DFT results

FeBi2AlO6 [C2/m]
functional: PET-OMat-S (machine-learned potential)
lowest Γ-point phonon frequency excluding acoustic modes (imaginary reported as negative): -188.7 cm⁻¹

H12CuSnN2O6 [P-1]
functional: DFT-r2SCAN
magnetic moment: 0.05 μB/atom

MoCaPb2O6 [Fm-3m]
functional: GW (G₀W₀@PBE)
remark: doubtful: the step to a band edge, which was taken from another method's bands, may not hold here
theoretical minimum direct band gap: 1.916 eV

SnInAu [Cm], (001) in-plane biaxial strain of +2%
functional: DFT (LDA)
distance from gold to the furthest atom in its first coordination sphere: 2.905 Å
strain perpendicular to the (001) plane: -2.328 %